SrAlPuO6 (P-31c); r2SCAN+U; mean Bader basin volume (Sr): 17.6 Å³; mean Bader basin volume (Al): 3.2 Å³; mean Bader basin volume (Pu): 13.1 Å³; mean Bader basin volume (O): 15.4 Å³